First-principles data

SevenNet-l3i5 (machine-learned potential) gives MgSnAl4O8 (C2/m) a bulk modulus B of 163 GPa.

PET-MAD-S 1.6 (machine-learned potential) predicts that V2Ta3C5 (C2/m) has a wavenumber of the lowest-lying optical phonon at the Brillouin zone centre (negative if imaginary) of 104.5 cm^-1.